First-principles data

Task: estimate the r2SCAN result for Sr7Hg4Cd3 (No. 123).
Answer: net spin moment 0.0 Bohr magnetons per atom

Task: estimate the r2SCAN result for K2Na4Te3 (No. 139).
Answer: net spin moment 0.0 Bohr magnetons per atom

Q: What does PBE give for NaGaS2 (No. 33)?
A: The average volume per atom is 24 Å³/atom.

Task: estimate the PBE result for MgTi2O4 (No. 115).
Answer: max. atomic moment 0.38 Bohr magnetons, saturation magnetisation μ_0M_s 0.08 T, spin polarization ratio at the Fermi energy (absolute value) 56 % and energy of the lowest non-ferromagnetic order relative to the ferromagnetic state -2 meV per magnetic atom

Q: What does r2SCAN give for Pd2OF2 (No. 141)?
A: The net spin moment is 0.0 Bohr magnetons per atom.

Q: What does HSE06 give for SrLa2H8 (No. 71)?
A: The calculated band-gap energy is 2.1 eV.

Q: What does an optimally tuned hybrid (PBE-based) give for merwinite (Ca3MgSi2O8)?
A: The calculated lowest direct band gap minus fundamental band gap from the optimally tuned hybrid is 0.04 eV, the tuned SR EXX fraction is 34.8 % and the Wannier function spread (tuning orbital) is 0.94 Å².

Task: estimate the PBE result for double perovskite Ba2MgWO6 (No. 225).
Answer: net spin moment 0.0 Bohr magnetons per atom